AlN(10-10), with one NH2 on each top Al and one H on each top N, band of the Si-N stretch of NH bonded to Al and Si (mixed with the skeletal bend at Si bonded to three C and N; bend of NH bonded to three Al; one mode per cell) at the reacting site after the step N-H* + SiMe3(NMe2) → N-SiMe3* + HNMe2, 0.9 nm² cell | GGA-PBEsol (remark: the product may have lower forms) | harmonic wavenumber: 905 cm-1
GaInO4Zn (space group P2/m, #10), point defect S_O, with its cations ordered, on the O site with 1 Ga + 3 In neighbours at a mean 2.15 Å, net spin 1 μB at charge +1 and 0 μB at charge 0, in a metastable form at charge +1 | DD-r²SCAN + one-dimensional multiphonon theory with HSE06 coupling (remark: one charge is never the lowest (negative U); the carrier changes its orbital on the way; from an extrapolated curve; near or past the s-wave limit, so it only shows fast capture; such values missed their lab check badly, and real capture can be far faster) | direct multiphonon capture cross-section at 300 K (hole capture at charge 0): 1.6e-14 cm²
gaseous La(vinyl)3 | PBE0-D3(BJ) | dipole moment: 2.37 D | HOMO energy: -6.38 eV | calculated HOMO-LUMO gap: 5.00 eV | zero-point energy: 312.8 kJ/mol | standard entropy at 298 K: 447 J/(mol K) | harmonic wavenumber of the strongest infrared band: 2843 cm-1
bare Rh(111), ordered monolayer of the thiol C8H18S (R-SH → RS* + ½ H2, R = octyl) | BEEF-vdW on rev-vdW-DF2 geometries (remark: this kind of calculation missed its lab check) | packing density with the lowest energy per molecule (out of 4.02, 4.6 and 5.36): 4.02 molecules/nm²
gaseous SiMe3Cl, name: chlorotrimethylsilane | PBE0-D3(BJ)//ωB97X-D3(BJ) (remark: not checked against measurements) | vertical ionization energy: 10.24 eV | adiabatic ionization energy: 9.61 eV
polar orthorhombic (Pca21) ZrO2 with Nb on 3.12% of the cation sites and N on 1.56% of the anion sites, stress-free, one quasi-random Zr31NbO63N cell | DFT-LDA | mean static permittivity (at fixed strain): 25.1 | static permittivity along the long axis a (at fixed strain): 21.5 | static permittivity along b (at fixed strain): 27.4 | static permittivity along the polar axis c (at fixed strain): 26.3
amorphous Ga-Zn-O with Ga:Zn = 1:5, Ga atom (neighbours O at 1.84, 1.93, 1.94, 1.98 and 2.11 Å; nearest metal Zn at 2.91 Å; 4.17 Å from the defect) at interstitial H (charge 0; as H on metal; nearest metals Zn at 1.7 Å, Zn at 1.8 Å, Zn at 3.0 Å, Zn at 3.1 Å and Zn at 3.3 Å) | LAK on r²SCAN geometries (remark: a learned potential made the glass; the isotropic part lacks core polarization; this form is never the stable one in HSE06) | isotropic ⁶⁹Ga hyperfine coupling: -25.5 MHz | principal ⁶⁹Ga hyperfine value (smallest in size): -23.8 MHz | principal ⁶⁹Ga hyperfine value (middle in size): -26.4 MHz | principal ⁶⁹Ga hyperfine value (largest in size): -26.5 MHz
the reaction Rh(CO)2* → Rh(CO)* + CO* on Al/Rh-terminated RhAl(110) | r²SCAN+rVV10//rev-vdW-DF2 (remark: this method puts whole depositions too far uphill) | reaction energy (each species adsorbed separately): 0.34 eV
clean MgO(100), reaction Mg* + 2 Hhfac(g) → Mg vacancy holding 2 H + Mg(hfac)2(g) at a top Mg atom (originally bonded to 5 O), 1.41 nm² cell | RPBE//r²SCAN+rVV10 (remark: r2SCAN+rVV10 missed its lab check on which materials etch) | overall reaction energy per atom removed: -0.34 eV
non-crystalline SiO2 with 4.1 surface OH groups per square nanometer, reaction OH* + phenol → OPh* + H2O, 1.45 nm² cell, gas at 10 Pa | transition-state theory on r²SCAN+rVV10 (remark: this method missed its lab check on sticking probabilities; one patch of a glass that a learned potential made; the slab has a lower form) | log10 of the reverse rate constant in s⁻¹ (250 °C): 2.9 | log10 of the reaction probability per collision (250 °C): -8.5
gas-phase dissociative ionization e⁻ + ZnMe(SH) → ZnMe⁺ + SH + 2 e⁻ | r²SCAN-D4//ωB97X-D3(BJ) (remark: not checked against measurements) | thermochemical threshold energy at 0 K: 11.09 eV
monolayer BN on a polar monolayer of α-In2Se3-type Ga2Se3, √7×√7 on √3×√3 cells, rotated by 11°, the polar layer strained to fit, the polar layer's dipole towards BN, which lies on its fourfold side | rev-vdW-DF2 (remark: not checked against measurements) | conduction band offset (BN's edge minus the polar layer's): 2.772 eV | conduction band edge of BN relative to the vacuum below the polar layer: -2.573 eV
Si2N2O (space group Cmc21), Ge on Si's site, charge -1, spin 1/2, about C1 symmetry | PBEsol on HSE06 geometries (remark: this charge is never the stable one) | net spin on all the Ge atoms: 0.39 electrons | net spin on all the N atoms: 0.32 electrons | net spin on all the O atoms: 0.22 electrons | net spin on all the Si atoms: 0.07 electrons
orthorhombic PdSi | rev-vdW-DF2 | shortest Pd-Pd distance: 2.906 Å | shortest Pd-Si distance: 2.448 Å | shortest Si-Si distance: 2.798 Å
CaAg (space group Cmcm) | r2SCAN meta-GGA (remark: not checked against measurements) | electron-phonon coupling constant λ: 0.286 | transport electron-phonon coupling constant λ_tr (along a): 0.275 | transport electron-phonon coupling constant λ_tr (along b): 0.271 | transport electron-phonon coupling constant λ_tr (along c): 0.255 | logarithmic average phonon energy ω_log: 9.06 meV
isolated neutral Y–Pd atom pair, lowest electronic state found, classical scattering by the repulsive part of the potential, Pd striking Y at rest, by laboratory energy | scalar-relativistic r²SCAN (remark: not checked against measurements) | nuclear stopping cross section (at 220 eV): 499 eV Å² | nuclear stopping cross section (at 659 eV): 989 eV Å² | nuclear stopping cross section (at 2197 eV): 1920 eV Å² | nuclear stopping cross section (at 6591 eV): 3030 eV Å²
surface reaction Ti(NH3)F3(ads) → Ti(NH2)(HF)F2(ads) on TiN(100) with N/Ti termination | optB88-vdW//rev-vdW-DF2 (remark: the same calculation in rev-vdW-DF2 missed its lab check; no saddle, and the path may rise further) | energy of the proposed path's top above the adsorbed reactant: 1.58 eV
FeCp2 adsorbed on hydroxylated α-Al2O3(0001), with 15.3 bridging OH per nm², coverage 0.73 per nm², intact | rev-vdW-DF2//r²SCAN+rVV10 (remark: not checked against measurements) | adsorption energy (negative if bound): -0.62 eV
amorphous In-Ga-Zn-O (In:Ga:Zn = 3:1:2), O atom (bonded to 3 In and 1 Zn; 3.40 Å from the defect) at interstitial H (charge +1; as a hydroxyl; nearest metals In at 2.6 Å, In at 2.7 Å, In at 2.8 Å, Ga at 2.8 Å and In at 2.9 Å) | HSE06 on r²SCAN geometries (remark: such values missed their lab check; a learned potential made the glass) | quadrupole coupling C_Q of ¹⁷O: 1.89 MHz
wurtzite-structure GaN containing 16.7 at.% zinc and 16.7 at.% hafnium relative to total cations, stress-free, one quasi-random Ga32Zn8Hf8N48 cell, lowest unconstrained path found for polarization reversal in 48 formula units | HSE06 on r²SCAN+rVV10 geometries | calculated band gap (at the transition state): 2.60 eV
three-coordinated Si bonded to one Ge, one O and one Si near the interface of HfO2/SiO2 on Si0.75Ge0.25(001) biaxially strained to Si, 0.6 Å into the Si0.75Ge0.25 from interface 1, the upper (001) face of Si0.75Ge0.25 against SiO2, total charge 0, reaction: Si-H + H2O → Si-OH + H2 | HISS (remark: one path at one site in one model; the molecule starts bonded to another atom; not checked against measurements) | forward barrier: 3.59 eV
InGaZnO4:W (R3m, 25% substitution on the Zn site, [W] = 3.1×10²¹ cm⁻³), crystal with Ga and Zn in separate layers, periodic array of neutral dopants, at the undoped r2SCAN lattice, site symmetry m, no spin-orbit coupling | TASK on r²SCAN geometries (remark: not checked against measurements; another form is close in energy, and other methods may prefer it; its carriers are neither clearly free nor bound; the valence band edge is ill-defined) | mean energy of the third-lowest majority-spin W d level in the conduction band (above the valence band edge): 4.53 eV | bottom of the third-lowest majority-spin W d level in the conduction band (above the valence band edge): 4.41 eV | top of the third-lowest majority-spin W d level in the conduction band (above the valence band edge): 4.71 eV | filling of the third-lowest majority-spin W d level in the conduction band: 0.0 % | share on W of the third-lowest majority-spin W d level in the conduction band: 58 %
one HCl molecule on free-standing nanoporous graphene (one C6 ring removed, 6 pore-edge C atoms replaced by N) | RPBE-D3(0) on r²SCAN+rVV10 geometries (remark: r2SCAN+rVV10 missed its lab check on the few such cases measured; partly strain, at r2SCAN+rVV10's lattice constant) | energy relative to the free gas (at the transition state for passing through): 0.88 eV | barrier to pass through the sheet from its physisorption well: 1.35 eV
amorphous Ga-Zn-O with Ga:Zn = 1:1, O atom (bonded to 2 Ga and 1 Zn; 2.73 Å from the defect) at interstitial H (charge -1; as H on metal; nearest metals Zn at 1.7 Å, Zn at 1.8 Å, Ga at 2.5 Å, Zn at 3.1 Å and Ga at 3.3 Å) | HSE06 on r²SCAN geometries (remark: such values missed their lab check; a learned potential made the glass; usually not the lowest form at this charge) | quadrupole coupling C_Q of ¹⁷O: 6.13 MHz